Calculations on Lu4NO3 (space group Pm-3m, no. 221) (lattice parameters set to Sc4NO3 values) with DFT-HSE06 yield a density of states within about 0.2 eV of the Fermi level of 0.179 states/eV per atom.
With WC, we obtain for MgYPtGe2 (space group I-4m2) a density of states within about 0.2 eV of the Fermi level of 0.200 states/eV per atom.
With DFT-PBEsol, we obtain for L12 MnPt3 (space group Pm-3m) a density of states within about 0.2 eV of the Fermi level of 0.812 states/eV per atom, a mean Fermi velocity of 4.068 10⁵ m/s, a spin polarisation near the Fermi level of 29.26 % and a largest spin moment on one atom of 3.686 μB. In the lab, it shows an ordered moment of 3.64 μB (Cu3Au type, for Mn, ordered state).
With DFT-PBEsol, we obtain for Zn2Ni2LaMg (space group P-3m1, no. 164) a density of states within about 0.2 eV of the Fermi level of 0.481 states/eV per atom, a shear modulus (Hill average) of 34.33 GPa, a Young's modulus (Hill average) of 91.06 GPa, an elastic constant C11 of 150.0 GPa, an elastic constant C12 of 82.45 GPa and an elastic constant C13 of 51.70 GPa.
Calculations on Sc3Te2Se (space group P-3m1) (-1.5% uniaxial strain along [0001]) with rev-vdW-DF2 yield a density of states within about 0.2 eV of the Fermi level of 0.766 states/eV per atom, an energy relative to the unstrained cell of 0.895 meV/atom and a uniaxial stress, positive in tension of -0.790 GPa.
With DFT-HSE06, we obtain for V2O (space group P-3m1) a density of states within about 0.2 eV of the Fermi level of 0.408 states/eV per atom and a mean Fermi velocity of 3.704 10⁵ m/s.
With DFT-HSE06, we obtain for Ba3Sr (space group Cmmm) a density of states within about 0.2 eV of the Fermi level of 1.040 states/eV per atom.
With HSEsol+SOC, we obtain for Au3In2Sn (space group R32) a density of states within about 0.2 eV of the Fermi level of 0.356 states/eV per atom.